{"formula": "GaAl7P8", "sg": "P-42m", "case": "neutral vacancy on the aluminum sublattice (V_Al) (site 2 of 4), supercell of 64 atoms", "xc": "r2SCAN+D4", "net spin moment of the cell [μB]": 3, "largest spin moment on one atom [μB]": 0.370}
{"formula": "CoNi5In2", "sg": "I4/mmm", "xc": "r²SCAN", "remark": "doubtful: it includes the strain energy of another functional's geometry", "energy of mixing from Ni3In and Co3In in the Pm-3m structure [meV/atom]": 9.849}